Q: What does BEEF-vdW give for Ag$_3$SbO$_4$ (space group P$\bar{4}$3n, cubic) (+1% uniaxial strain along [110])?
A: The average volume per atom is 17 Å3/atom.

Q: What does DFT (LDA) give for CsGeSbI6 (space group P312) (at 4 GPa)?
A: The average volume per atom is 38 Å3/atom.

Q: What does GFN1-xTB (tight binding) give for Be$_4$CdTe$_5$ (space group I$\bar{4}$m2, tetragonal) (-1.6% uniaxial strain along [001])?
A: The average volume per atom is 24 Å3/atom.

Q: What does r2SCAN50 give for Cs$_2$YbCl$_4$ (space group I4/mmm, tetragonal)?
A: The average volume per atom is 36 Å3/atom.

Q: What does PET-OMAD-S (machine-learned potential) give for Ti$_3$Ru$_5$ (space group P$\bar{6}$m2, hexagonal)?
A: The average volume per atom is 14 Å3/atom.

Task: estimate the DFT-HSE06 result for Hf$_2$CrN$_3$ (space group Immm, orthorhombic) (+1.5% biaxial strain in the (001) plane).
Answer: average volume per atom 11 Å3/atom

Q: What does MACE-MPA-0 (machine-learned potential) give for LaYPdZn (space group Amm2, orthorhombic)?
A: The average volume per atom is 25 Å3/atom.

Q: What does MS0 give for In3SbSe2 (space group Immm) (at 0.5 GPa)?
A: The average volume per atom is 26 Å3/atom.